Computed values

Er$_{5}$Rh$_{2}$B$_{8}$ (Immm, no. 71) by DFT-r2SCAN -> V/N 12.9 Å3/atom
PbNd6Ge2S14 (P3), interstitial H by the study of a defect (r2SCAN, against HSE06's band edges) -> ΔH$_{f}$ of the defect at E$_{F}$ = E$_{VBM}$ + E$_{g}$/2 in its most favorable growth limit 1.46 eV
Ag$_{7}$Zn$_{16}$In$_{2}$Al$_{7}$Te$_{32}$ (Cm, no. 8), NSP calculation by HSEsol -> V/N 29.2 Å3/atom
Y$_{4}$RhSe$_{3}$ (Cmcm, no. 63), (110) facet by RPBE -> adsorption energy of atomic nitrogen at the GGA-RPBE level -0.98 eV
Sc$_{2}$MnAl$_{3}$ (R$\bar{3}$m, no. 166), (02$\bar{2}$1) facet by DFT-r2SCAN -> work function Φ 3.78 eV
NaNi3O6 (C2/m) by r2SCAN+U -> V/N 11.5 Å3/atom
SrSc$_{4}$O$_{6}$ (Cmcm, no. 63) by DFT-r2SCAN -> bulk modulus K 159 GPa
K2TaNbTe4 (P-6m2) by r2SCAN+rVV10 -> formation energy from the elements -0.71 eV per atom
KCa$_{13}$Sb$_{7}$ (P4/nmm, no. 129) by r2SCAN+rVV10 -> net magnetic moment μ 0.00 Bohr magnetons per atom
ErGaS$_{3}$ (Ama2, no. 40), (010) facet by r2SCAN+rVV10 -> surface energy 0.09 J/m²
Ti$_{20}$Ga$_{7}$Sn$_{8}$ (Cmcm, no. 63) by DFT-r2SCAN (remark: the magnetic order is undecided) -> largest atom-resolved magnetic moment 0.60 μ_B, net magnetization 0.00 T, magnitude of the spin polarization at the Fermi level 0.00 %, ferromagnetic stabilization energy relative to the lowest competing magnetic order -8 meV per magnetic atom
ScHf$_{2}$N$_{3}$ (P6$_{3}$/mmc, no. 194) by DFT-r2SCAN -> formation energy from the elements -1.93 eV per atom